Ba3Hf2O7 (space group I4/mmm) by WC => E<sub>form</sub> -3.50 eV/atom
BaNiF<sub>6</sub> (space group R-3, No. 148) by r2SCAN (remark: without LO-TO splitting) => highest optical phonon frequency at Γ 675 cm-1
KLi2As (space group Pmmn) by rVV10 => E<sub>form</sub> -0.63 eV/atom
K<sub>2</sub>CdSiSe<sub>4</sub> (space group I-42m, No. 121) by PET-OMAD-S (machine-learned potential) (remark: without LO-TO splitting) => highest optical phonon frequency at Γ 425 cm-1
Y2AuGe (space group Amm2) by r2SCAN => density of states N(E) averaged over approximately E<sub>F</sub> ± 0.2 eV 0.355 states/eV per atom, average band velocity magnitude at E<sub>F</sub> 4.101 10⁵ m/s
CdHfN<sub>2</sub> (space group R-3m, No. 166) by WC => calculated band gap E<sub>g</sub> 1.59 eV
SnSe (space group R-3m, No. 166), constrained to the GeSe lattice by BEEF-vdW (remark: doubtful: it relaxed to a cell whose proportions differ from the given one's by over 8%) => density of states N(E) averaged over approximately E<sub>F</sub> ± 0.2 eV 0.188 states/eV per atom, average band velocity magnitude at E<sub>F</sub> 5.135 10⁵ m/s
Ta<sub>3</sub>Ir (space group Pm-3n, No. 223), constrained to the Mo<sub>3</sub>Ir lattice by WC => density of states N(E) averaged over approximately E<sub>F</sub> ± 0.2 eV 0.465 states/eV per atom